Computed values

crystal; symmetry; theory; result
ThSnTe3; Pnma; r²SCAN+rVV10; calculated energy gap 1.37 eV
Si: silicon with 1 B and 1 F added, and 3 Si removed, in charge state −1, structure fde0d0; -; PBEsol; energy relative to the starting structure -0.58 eV